{"compound": "association complex formed by AlH2(CH3) and BH3 in the gas phase before they exchange ligands to yield AlH3 and BH2CH3", "system": "spin singlet", "method": "r2SCAN-D4//ωB97X-D3(BJ)", "remark": "not checked against measurements", "ΔH(298 K) relative to separated reactants [kJ/mol]": -188.3}
{"compound": "the reactant complex of the gas-phase abstraction Co(tmeda)Cl2 + O → Co(CH3N(CH2)CH2CH2N(CH3)CH3)Cl2 + OH", "system": "quartet; tmeda: tetramethylethylenediamine", "method": "ωB97M-V//ωB97X-D3(BJ)", "remark": "not checked against measurements", "ΔH(298 K) relative to separated reactants [kJ/mol]": -104.0}
{"compound": "intermediate in the gas-phase formation of HfH3(CH3O) and BH2OCH3 from HfH2(CH3O)2 and BH3 via ligand exchange", "system": "in the singlet state, with the new bonds and those yet to be cleaved", "method": "PW6B95-D3(BJ)//ωB97X-D3(BJ)", "remark": "not checked against measurements", "ΔH(298 K) relative to separated reactants [kJ/mol]": -124.8}
{"compound": "pre-reaction complex of the gas-phase protolysis WOF4 + PH3 → WO(PH2)F3 + HF", "system": "spin singlet", "method": "ωB97M-V//ωB97X-D3(BJ)", "remark": "not checked against measurements", "ΔH(298 K) relative to separated reactants [kJ/mol]": -42.8}